{"formula": "Ba2MgSn6(10-10) surface", "sg": "P-3m1", "xc": "DFT-r2SCAN", "remark": "on (10−10), next to Ba and Sn", "dissociative chemisorption energy of NH3 with fragments on neighbouring sites at the r²SCAN level [eV]": 0.18}
{"formula": "LiNi3Ga4", "sg": "R-3m", "case": "(0001) surface", "xc": "DFT-r2SCAN", "remark": "on (0001), N next to Ga and Li, H to Ni", "dissociative chemisorption energy of NH3 with fragments on neighbouring sites at the r²SCAN level [eV]": -0.62}
{"formula": "HfTi2P(110) surface", "sg": "P42/n", "xc": "DFT-r2SCAN", "remark": "on (110), next to Hf and Ti", "dissociative chemisorption energy of NH3 with fragments on neighbouring sites at the r²SCAN level [eV]": -3.16}
{"formula": "LaAu3", "sg": "P63/mmc", "case": "(10-10) surface", "xc": "DFT-r2SCAN", "remark": "on (10−10), next to Au and La", "dissociative chemisorption energy of NH3 with fragments on neighbouring sites at the r²SCAN level [eV]": -0.07}
{"formula": "L21 Ni2MnGe(110) surface", "xc": "DFT-r2SCAN", "remark": "on (110), N next to Mn and Ni, H to Ni", "dissociative chemisorption energy of NH3 with fragments on neighbouring sites at the r²SCAN level [eV]": -1.13}
{"formula": "UFeGa5(001) surface", "sg": "P4/mmm", "xc": "DFT-r2SCAN", "remark": "on (001), next to Fe and Ga", "dissociative chemisorption energy of NH3 with fragments on neighbouring sites at the r²SCAN level [eV]": -0.71}
{"formula": "Gd3Hg5(111) surface", "sg": "Cmcm", "xc": "DFT-r2SCAN", "remark": "on (111), next to Gd", "dissociative chemisorption energy of NH3 with fragments on neighbouring sites at the r²SCAN level [eV]": -1.15}
{"formula": "Sr3Hg2Tl(010) surface", "sg": "Cmmm", "xc": "DFT-r2SCAN", "remark": "on (010), N nearest to Sr, H to Hg", "dissociative chemisorption energy of NH3 with fragments on neighbouring sites at the r²SCAN level [eV]": -1.03}